r²SCAN+rVV10 gives the removal of one surface atom as InCl3(g) on initially bare bixbyite In2O3(111), after adsorbing 10.1 HCl per nm² (1.78 nm² cell) (remark: not checked against measurements; a rebuilt layer, which a real surface needn't reach; an upper bound) an E_rem, lowest value among the sites found, any ligands sourced from the surface of 1.41 eV.